We ran DD-PBE0 on HSE06 geometries on Au_Si in quartz (SiO₂) (P3₂21, no. 154) (charge 0, spin 1/2, about C1 symmetry, nucleus: Si with 4 O at 1.60 to 1.65 Å, 1.65 Å from the atom with the most spin) and found that its net spin on the atom (in its Voronoi cell) is -0.005 electrons. We ran hybrid DFT (HSE06) on Auᵢ in 4H-SiC (lowest-energy configuration for each charge state) (remark: not checked against measurements) and found that its change in formation energy at a hydrostatic volume change of -1.5% (charge +2, Fermi level at the valence band top) is 379 meV, its change in formation energy at a hydrostatic volume change of +1.5% (charge +2, Fermi level at the valence band top) is -367 meV, its change in formation energy at -2% biaxial strain in the (001) plane (charge +2, Fermi level at the valence band top) is 993 meV, its change in formation energy at +2% biaxial strain in the (001) plane (charge +2, Fermi level at the valence band top) is -718 meV, its change in formation energy at -1% strain under uniaxial stress along [100] in the most favourable orientation (charge +2, Fermi level at the valence band top) is 284 meV and its change in formation energy at +1% strain under uniaxial stress along [100] in the most favourable orientation (charge +2, Fermi level at the valence band top) is -112 meV. We ran RPBE on a Si dangling bond (backed by two N and one O) near the interface of Si2N2O on Si(001) (3.5 Å into the amorphous Si2N2O from interface 1, total charge 0, reaction: Si-H + HF → Si-F + H2) (remark: one path at one site in one model; not checked against measurements) and found that its energy of the initial state relative to the neutral passivated site alone and HF in the gas is 0.56 eV, its energy of the transition state relative to the neutral passivated site alone and HF in the gas is 1.90 eV and its reaction energy from separated reactants to separated products is -0.95 eV. We ran transition-state theory on rev-vdW-DF2//r2SCAN+rVV10 on the etch step (*N)2(*NH)Si(OH) + HF(g) → (*N)(*NH)SiF(OH) + *NH (HF breaking the Si-N back bond (to *N)) on β-Si₃N₄(0001) with NH₂ and NH coverages of 6.0 and 6.0 nm⁻² (cell area 1.50 nm²) (remark: r2SCAN+rVV10 missed its lab check on barriers; a higher saddle may lie on the way) and found that its log10 of the rate of crossing the barrier in s⁻¹ (from the gas at 1 Torr, per free site, 250 °C) is -9.6, its log10 of the rate of crossing the barrier in s⁻¹ (from the gas at 1 Torr, per free site, 600 °C) is -4.7, its log10 of the rate constant of crossing the barrier in s⁻¹ (from the adsorbed state, 25 °C) is -19.6, its log10 of the rate constant of crossing the barrier in s⁻¹ (from the adsorbed state, 250 °C) is -5.8 and its log10 of the rate constant of crossing the barrier in s⁻¹ (from the adsorbed state, 600 °C) is 1.5. We ran scalar-relativistic ωB97M-V on an isolated pair of neutral Cu and Pt atoms (lowest electronic state found, relative to the separate atoms) (remark: not checked against measurements) and found that its interaction energy (0.35 Å apart) is 7919.8 eV, its interaction energy (0.4 Å apart) is 5374.3 eV, its interaction energy (0.45 Å apart) is 3778.0 eV, its interaction energy (0.5 Å apart) is 2718.4 eV, its interaction energy (0.6 Å apart) is 1433.6 eV and its interaction energy (0.7 Å apart) is 779.6 eV. When interstitial C at the asymmetric 53° grain boundary (12 -10 -2 3)/(-4 -6 10 13) in hcp Ru (site ranked 2 of 123 from the most stable by a learned potential, 0.77 solute atoms per nm²) is calculated with r2SCAN + Landauer transport (remark: this method missed its lab check on pure metals' clean boundaries), the specific resistance added to the clean boundary's is -0.009 fΩ m², the specific resistance is 0.778 fΩ m², the mean electron reflection probability (incident from the (12 -10 -2 3) grain) is 51.6 %, the mean electron reflection probability (incident from the (-4 -6 10 13) grain) is 58.9 % and the Landauer conductance per area is 0.7099 ×10¹⁵ S/m². When Zn-Zr co-doped h-BN-like AlN (25% Zn, 25% Zr of cation sites), constrained to be planar (0 GPa, Al₂₄Zn₁₂Zr₁₂N₄₈ quasirandom supercell, single configuration) is calculated with DFT (LDA) (remark: not checked against measurements), the lattice constant a is 3.427 Å and the lattice constant c is 4.371 Å. When a hole-induced peroxide defect (self-trapped holes, net charge +2) in amorphous In-Ga-Zn oxide of atomic ratio In:Ga:Zn = 2:1:1 (in a few-Å radius around a VBM O site, initial first shell: 1 Zn at 1.98 Å and 3 In at 2.15, 2.17, 2.32 Å) is calculated with HISS (remark: a learned potential made the glass; not checked against measurements, and a related check on crystals missed; one site in one model), the transition level below conduction band (+2/0) is 1.46 eV and the transition level above valence band (+2/0) is 1.57 eV. When polar orthorhombic (Pca21) HfO2 with La on 3.12% of the cation sites, Al on 3.12% of the cation sites and compensating vacancies on 1.56% of the O sites (stress-free, one quasi-random Hf30LaAlO63 cell, uniform polarization reversal through the tetragonal structure) is calculated with HSE06 on r2SCAN+rVV10 geometries (remark: not checked against measurements; the tetragonal structure is distorted), the switching barrier is 44.7 meV per formula unit. When the etch step HF(g) → F (on 1 Ti) + H (on 1 O) (HF splitting its H-F bond, starting over Ti and O) on bare anatase TiO₂(101) surface (1.16 nm² supercell) is calculated with r2SCAN+rVV10, the Bader charge of the reacting Ti atom at the transition state is 2.36 e, the Bader charge of the reacting O atom at the transition state is -1.19 e, the Bader charge of the reacting F atom at the transition state is -0.75 e and the Bader charge of the reacting H atom at the transition state is 0.69 e. We ran DFT-PBEsol on V_Cu in θ-CuAl₂ (remark: not checked against measurements) and found that its relaxation volume is -5.7 Å³, its slope of the formation energy with tensile biaxial strain in the (001) plane is 51 meV/% and its slope of the formation energy with tensile strain under uniaxial stress along [100] is 17 meV/%. We ran hybrid DFT (HSE06) on monoclinic HfO₂, space group P21/c, doped with nickel (3.12% of cation sites) and containing 1.56% compensating oxygen vacancies (0 GPa, Hf₃₁NiO₆₃ quasirandom supercell, single configuration) and found that its mean static permittivity (at fixed strain) is 17.1, its lowest principal static permittivity (at fixed strain) is 14.2, its middle principal static permittivity (at fixed strain) is 18.4 and its highest principal static permittivity (at fixed strain) is 18.7. We ran PBEsol + transition-state theory with r2SCAN vibrations on tetragonal LaSi₂ (I4₁/amd, no. 141) (exactly stoichiometric) (remark: the same calculation in r2SCAN missed its lab check on diffusion in compounds; leaves out a mechanism that could be faster; a lower path may exist) and found that its Arrhenius activation energy at 300 °C of the net-transport (not tracer) diffusivity of whole formula units (in the basal plane) is 3.87 eV, its log10 of the net-transport (not tracer) diffusivity of whole formula units in cm²/s at 100 °C (in the basal plane) is -53.5, its log10 of the net-transport (not tracer) diffusivity of whole formula units in cm²/s at 300 °C (in the basal plane) is -35.2 and its log10 of the net-transport (not tracer) diffusivity of whole formula units in cm²/s at 400 °C (in the basal plane) is -30.1. We ran rev-vdW-DF2 on CHNH adsorbed on Al-terminated RuAl(100) (remark: this method missed its lab check) and found that its formation energy (against CH4(g), NH3(g) and H2(g)) is 1.13 eV. We ran ωB97M-V/SMD//B3LYP-D4 with 12 explicit outer waters on [SnCl₂(OH)]- (solvent: water) (three-coordinate pyramidal, singlet) and found that its total intrinsic atomic orbital charge on the outer waters is -0.31 e. When C on O's site next to Ta on Hf's site in monoclinic HfO2 (P21/c) (charge -2, at a 4-fold site of O, C1 symmetry, atom: the defect's C, with 1 Ta, 3 Hf and 2 O as neighbours) is calculated with DFT (r2SCAN), the on-site force constant (stiffest axis, with all other atoms held) is 27.7 eV/Å², the on-site force constant (middle axis, with all other atoms held) is 18.5 eV/Å² and the on-site force constant (softest axis, with all other atoms held) is 14.6 eV/Å². When Pca2₁ Hf₀.₅Zr₀.₅O₂ with 3.12% Mg on cation sites, compensated by vacancies on 1.56% of O sites ((001) film, in-plane biaxial strain -1%, a single quasi-random Zr₁₆Hf₁₅MgO₆₃ configuration) is calculated with r2SCAN+rVV10, the density is 8.117 g/cm³ and the effective polar phonon frequency is 315 cm-1. We ran harmonic transition-state theory on RPBE//rev-vdW-DF2 on the reaction CH₂CC(O)CCHCHC* + O* → CHCC(O)CCHCHC* + OH* on the Ir(111) surface (remark: close to its periodic image, so may depend on the cell's size; a much lower path may exist) and found that its log10 of the forward rate constant in s⁻¹ (200 °C, per site at unit coverages) is 0.5, its log10 of the forward rate constant in s⁻¹ (300 °C, per site at unit coverages) is 2.7, its log10 of the forward rate constant in s⁻¹ (400 °C, per site at unit coverages) is 4.3 and its log10 of the backward rate constant in s⁻¹ (300 °C, per site at unit coverages) is 3.3. We ran LAK on r2SCAN geometries on an O atom (neighbours Ga at 1.82 Å (which has 4 O), Ga at 1.90 Å (5 O), In at 2.40 Å (6 O), In at 2.45 Å (4 O); 2.19 Å from the defect) at an O vacancy (charge +1; the missing O was bonded to 2 In, 1 Ga and 1 Zn; nearest metals In at 1.7 Å, In at 1.9 Å, Ga at 2.2 Å, Zn at 3.0 Å and Ga at 3.4 Å) in a-In–Ga–Zn–O with cation ratio In:Ga:Zn = 3:1:2 (remark: a learned potential made the glass; it may ionize in a larger cell; this form is never the stable one in HSE06) and found that its net s spin on the atom (in its PAW sphere) is 0.008 electrons and its net p spin on the atom (in its PAW sphere) is 0.072 electrons. We ran harmonic transition-state theory on RPBE//rev-vdW-DF2 on the reaction RhCp(CO)* → Rh(Cp)* + CO* on Al/Rh-terminated RhAl(110) and found that its log10 of the forward rate constant in s⁻¹ (200 °C) is 7.7, its log10 of the forward rate constant in s⁻¹ (300 °C) is 8.6, its log10 of the forward rate constant in s⁻¹ (400 °C) is 9.3 and its log10 of the backward rate constant in s⁻¹ (300 °C, per site at unit coverages) is 5.9. When the surface dissociation step Al(CH₃)F* + * → Al(CH₃)* + F* on Al/Ni-terminated NiAl(110) is calculated with r2SCAN+rVV10//rev-vdW-DF2 (remark: this method puts whole depositions too far uphill), the reaction energy (each species adsorbed separately) is 0.87 eV. We ran ωB97M-V//ωB97X-D3(BJ) on the MoH₂F₃⁺ (rearranged) + F + 2e⁻ channel in the electron ionization of gas-phase MoH₂F₄ (remark: not checked against measurements) and found that its thermochemical threshold energy at 0 K is 12.34 eV. We ran r2SCAN + Boltzmann transport with a constant mean free path on orthorhombic Ga (Cmcm, no. 63) (r2SCAN-relaxed structure, a < c < b) (remark: not checked against measurements; the lattice has imaginary phonons at 295 K in one or more functionals) and found that its transverse orbital magnetoresistance Δρ/ρ (averaged over three axes, with field times mean free path at 100 T nm) is 0.83 %, its transverse orbital magnetoresistance Δρ/ρ (averaged over three axes, with field times mean free path at 1000 T nm) is 25 %, its longitudinal orbital magnetoresistance Δρ/ρ (averaged over three axes, with field times mean free path at 100 T nm) is 0.36 % and its longitudinal orbital magnetoresistance Δρ/ρ (averaged over three axes, with field times mean free path at 1000 T nm) is 9.7 %. We ran r2SCAN+rVV10 on Al_3 cluster on the clean α-Al₂O₃(0001) surface (lowest-energy non-flat-lying structure) and found that its shortest Al-Al distance within the cluster is 2.47 Å, its shortest distance to a surface O atom is 1.84 Å, its net Hirshfeld spin moment on the cluster is 0.9 μB and its adhesion energy against the free cluster frozen in this shape (positive if bound) is 5.13 eV.